Simulation summary

A neutral vacancy on the N sublattice (next to 4 Hf and 2 Ti) in ordered Hf0.5Ti0.5N (space group P4/mmm) (32-atom supercell) was studied in PBEsol, where its average DOS within approximately ±0.4 eV of the Fermi level equals 0.417 states/eV per atom.

Within r2SCAN, a Zr-for-La substitution in B2 LaZn (1-in-16 replacement) is found to have an average DOS within approximately ±0.4 eV of the Fermi level of 0.905 states/eV per atom.

Within PBEsol, a Zn-for-Au substitution (site 2 of 3) in intermetallic Au5CuSn6 (space group P-3m1) (with 6.67% zinc) is found to have an average DOS within approximately ±0.4 eV of the Fermi level of 0.330 states/eV per atom.

intermetallic NbPt2Al3 (space group Pmc2_1) was studied in PBEsol, where its average DOS within approximately ±0.4 eV of the Fermi level equals 0.465 states/eV per atom.

intermetallic PtAl3 (space group Pm-3m) was studied in PBE, where its average DOS within approximately ±0.4 eV of the Fermi level equals 0.426 states/eV per atom.

the titanium nickel silicide TiNiSi2 (space group P4/mmm) was studied in LDA, where its average DOS within approximately ±0.4 eV of the Fermi level equals 0.512 states/eV per atom.

Within optB86b-vdW, S substituting for Se (next to 1 Pt and 2 Ti) in TiPtSe2Te2 (space group Pm) (1 in 8) is found to have an average DOS within approximately ±0.4 eV of the Fermi level of 0.340 states/eV per atom.

the tin magnesium oxide Sn2MgO3 (space group Cmme) was studied in rev-vdW-DF2, where its average DOS within approximately ±0.4 eV of the Fermi level equals 0.049 states/eV per atom.

A Sn-for-Al substitution in intermetallic Pt2CuAl (space group P4/mmm) (with 25% tin) was studied in PW91, where its average DOS within approximately ±0.4 eV of the Fermi level equals 0.240 states/eV per atom.

Within WC, the vanadium molybdenum oxide VMoO2 (space group P-3m1) (remark: doubtful) is found to have an average DOS within approximately ±0.4 eV of the Fermi level of 0.588 states/eV per atom.

Within PBEsol, a neutral O vacancy (next to 1 Ir and 1 Mo) in IrMoO5 (space group Amm2) (under +1.2% of biaxial strain in the (001) plane (on the ordered crystal's own axes), 28-atom cell) is found to have an average DOS within approximately ±0.4 eV of the Fermi level of 0.376 states/eV per atom.

Within PBEsol, a neutral vacancy on the P sublattice (site 6 of 6) in ordered Ta0.5Nb0.5P (space group Cm) (36-atom supercell) is found to have an average DOS within approximately ±0.4 eV of the Fermi level of 0.312 states/eV per atom.

Within r2SCAN+rVV10, intermetallic Ta3Mo5 (space group Im-3m) is found to have an average DOS within approximately ±0.4 eV of the Fermi level of 0.501 states/eV per atom.

Within PBEsol, a neutral Sb antisite on the Au site in aurostibite (gold diantimonide) (24-atom supercell) is found to have an average DOS within approximately ±0.4 eV of the Fermi level of 0.382 states/eV per atom.

A neutral N self-interstitial in rock salt titanium nitride (space group Fm-3m) (32-atom supercell) was studied in r2SCAN, where its average DOS within approximately ±0.4 eV of the Fermi level equals 0.380 states/eV per atom.

A neutral Ta vacancy in TaRuN (space group P4/nmm) (24-atom cell) was studied in LAK, where its average DOS within approximately ±0.4 eV of the Fermi level equals 0.548 states/eV per atom.

A neutral Ti antisite on the Sn site in intermetallic Ti3Sn (space group Pm-3m) (32-atom supercell) was studied in PBE, where its average DOS within approximately ±0.4 eV of the Fermi level equals 1.385 states/eV per atom.

the platinum palladium nickel silicide Pt5Pd2NiSi8 (space group Pm) was studied in revPBE, where its average DOS within approximately ±0.4 eV of the Fermi level equals 0.282 states/eV per atom.

intermetallic NiCu3 (space group C2/m) was studied in r2SCAN (remark: doubtful: the average over energy may be far from the value at the Fermi level itself, and can even change the other way), where its average DOS within approximately ±0.4 eV of the Fermi level equals 0.521 states/eV per atom.

Within LAK, a Sb-for-Nb substitution (site 1 of 2) in zirconium tantalum niobium nitride ZrTaNb2N4 (space group P3m1) (-2.4% biaxial strain in the (0001) plane, 1/8 doping) is found to have an average DOS within approximately ±0.4 eV of the Fermi level of 0.250 states/eV per atom.

intermetallic LiIn3 (space group Pm-3m) was studied in revTPSS, where its average DOS within approximately ±0.4 eV of the Fermi level equals 0.385 states/eV per atom.

A Si-for-B substitution in GaBNSb (space group R3m) (1-in-7 replacement) was studied in rev-vdW-DF2, where its average DOS within approximately ±0.4 eV of the Fermi level equals 0.168 states/eV per atom.

TiNbAl6 (space group C2/m) was studied in TPSS, where its average DOS within approximately ±0.4 eV of the Fermi level equals 0.315 states/eV per atom.

Within optB88-vdW, TaNb (space group Pm-3m) is found to have an average DOS within approximately ±0.4 eV of the Fermi level of 1.371 states/eV per atom, a shear modulus (VRH average) of 42.04 GPa, a Young's modulus E in the Hill approximation of 117.1 GPa, an enthalpy of mixing ΔH_mix with respect to pure Im-3m niobium and Im-3m tantalum of 2.061 meV/atom, a Poisson's ratio (Voigt–Reuss–Hill average) of 0.393 and a longitudinal sound velocity vl (polycrystalline) of 4.356 km/s.